formula; space group; case; method; result
bismuth vanadium telluride (BiVTe4); Pmn21; on the lattice of BiTaTe4; PBE+D3(BJ); "mean distance to the nearest neighbour 2.770 Å; mean distance from the V site to its 6 nearest neighbours 2.732 Å"
titanium selenide (TiSe2); -; free-standing 2D crystal, +1% biaxial strain in its plane; PBE; "mean distance to the nearest neighbour 2.572 Å; height between the outermost atoms 3.073 Å; shortest distance from Ti to its first shell of neighbours 2.572 Å; longest distance from Ti to its first shell of neighbours 2.572 Å"
β-LiAl; -; +3% uniaxial strain along [001], other dimensions held; PBE; "mean distance to the nearest neighbour 2.780 Å; shortest distance from Li to its first shell of neighbours 2.780 Å; longest distance from Li to its first shell of neighbours 2.780 Å"
B1 GaAs; -; on the lattice of AlAs; PBEsol; "mean distance to the nearest neighbour 2.628 Å; mean distance from the Ga site to its 6 nearest neighbours 2.628 Å"
Cu2SeSO8; Amm2; -3% biaxial strain in the (001) plane, other dimensions held; PBEsol; "mean distance to the nearest neighbour 1.636 Å; shortest distance from Se to its first shell of neighbours 1.649 Å; longest distance from Se to its first shell of neighbours 1.689 Å"
β-quartz SiO2; -; +1.6% biaxial strain in the (11-20) plane, other dimensions held; PBE; "mean distance to the nearest neighbour 1.635 Å; shortest distance from Si to its first shell of neighbours 1.633 Å; longest distance from Si to its first shell of neighbours 1.637 Å"
Bi2STe2; -; free-standing 2D crystal; PBEsol; "mean distance to the nearest neighbour 2.955 Å; height between the outermost atoms 7.247 Å; lattice constant a 4.231 Å; mean distance from the Bi site to its first shell of neighbours 2.998 Å"
CdSnSTe; P4/mmm; on the lattice of PbSnSTe; r²SCAN; "mean distance to the nearest neighbour 3.093 Å; mean distance from the Cd site to its 6 nearest neighbours 3.103 Å"
CaPbZrTiO6; Pm; +3% biaxial strain in the (010) plane, other dimensions held; PBEsol; "mean distance to the nearest neighbour 2.017 Å; shortest distance from Ti to its first shell of neighbours 1.743 Å; longest distance from Ti to its first shell of neighbours 2.066 Å"
TaWMo2Se8; P-6m2; -1.5% biaxial strain in the (11-20) plane, other dimensions held; PBE+D3(BJ); "mean distance to the nearest neighbour 2.533 Å; shortest distance from W to its first shell of neighbours 2.529 Å; longest distance from W to its first shell of neighbours 2.538 Å"
cobalt gold carbide (CoAuC4); R-3m; on the lattice of CoNiC4; PBEsol; "mean distance to the nearest neighbour 1.891 Å; mean distance from the Au site to its 8 nearest neighbours 2.049 Å"
InBNAs; P3m1; on the lattice of InBNP; rev-vdW-DF2; "mean distance to the nearest neighbour 2.095 Å; mean distance from the As site to its 3 nearest neighbours 2.025 Å"
YH3O3; P63/m; on the lattice of PrH3O3; PBE; "mean distance to the nearest neighbour 1.192 Å; mean distance from the Y site to its 15 nearest neighbours 2.647 Å"
barium hafnium tin sulfide (Ba3HfSn2S9); Cmmm; on the lattice of Pb3HfSn2S9; r²SCAN; "mean distance to the nearest neighbour 2.671 Å; mean distance from the Ba site to its first shell of neighbours 3.460 Å"
Ta3WC4; C2/c; +1.6% uniaxial strain along [100], other dimensions held; LDA; "mean distance to the nearest neighbour 2.189 Å; shortest distance from Ta to its first shell of neighbours 2.188 Å; longest distance from Ta to its first shell of neighbours 2.241 Å"
tungsten molybdenum telluride (WMoTe4); P21/m; +2.4% biaxial strain in the (001) plane, other dimensions held; rVV10; "mean distance to the nearest neighbour 2.798 Å; shortest distance from Te to its first shell of neighbours 2.747 Å; longest distance from Te to its first shell of neighbours 2.938 Å"
lanthanum boride (LaB6); Pm-3m; +3% shear strain between [110] and [001]; PBE; "mean distance to the nearest neighbour 1.852 Å; shortest distance from B to its first shell of neighbours 1.660 Å; longest distance from B to its first shell of neighbours 1.767 Å"
ZnSiO3; R32; +4.5% uniaxial strain along [11-20], other dimensions held; PBEsol; "mean distance to the nearest neighbour 1.844 Å; shortest distance from O to its first shell of neighbours 1.769 Å; longest distance from O to its first shell of neighbours 1.984 Å"
Cu2SnS3; Cc; +2% biaxial strain in the (001) plane, other dimensions held; PBEsol; "mean distance to the nearest neighbour 2.330 Å; shortest distance from Cu to its first shell of neighbours 2.301 Å; longest distance from Cu to its first shell of neighbours 2.338 Å"
intermetallic Fe5Co6Pt; Pmmm; +1.8% shear strain between [100] and [001]; LDA; "mean distance to the nearest neighbour 2.369 Å; shortest distance from Fe to its first shell of neighbours 2.320 Å; longest distance from Fe to its first shell of neighbours 2.899 Å"
LiTi3S6; P-3m1; +3% biaxial strain in the (0001) plane, other dimensions held; PBE+D3(BJ); "mean distance to the nearest neighbour 2.451 Å; shortest distance from Li to its first shell of neighbours 2.540 Å; longest distance from Li to its first shell of neighbours 2.540 Å"
palladium nickel silicide (PdNi3Si4); Pm; on the lattice of PdNi3Ge4; PBEsol; "mean distance to the nearest neighbour 2.356 Å; mean distance from the Si site to its first shell of neighbours 2.492 Å"
BaSrPb2O6; Fm-3m; on the lattice of BaSrTi2O6; PBEsol; "mean distance to the nearest neighbour 2.134 Å; mean distance from the Pb site to its 6 nearest neighbours 1.971 Å"
Hf2Zr2Se4Te3S; -; sheet, +2% uniaxial strain along a shortest lattice vector, other dimensions held; PBEsol; "mean distance to the nearest neighbour 2.665 Å; height between the outermost atoms 3.403 Å; shortest distance from Hf to its first shell of neighbours 2.518 Å; longest distance from Hf to its first shell of neighbours 2.909 Å"